Computed values

Compound  Symmetry  Functional  Computed E_g [eV]
BiS  C2/m  r2SCAN+rVV10  0.00